Formula	Symmetry	Method	E_f [eV atom⁻¹]
Ga2RuIr	Fm-3m, #225	SevenNet-l3i5 (machine-learned potential)	-0.41
LaKF4	P4/mmm, #123	r2SCAN meta-GGA	-4.04